Calculated properties

At the HSEsol level, Ga4SnS4 (Pa-3) shows a theoretical band gap of 2.8 eV.
At the r²SCAN level, Pt2Cu5Be5 (P4/nmm) shows a theoretical band gap of 0.0 eV.
At the r²SCAN level, TiW3 (Fm-3m) shows a theoretical band gap of 0.0 eV.
At the r2SCAN+rVV10 level, SrGd2ThAs4 (P2/c) shows a theoretical band gap of 0.1 eV.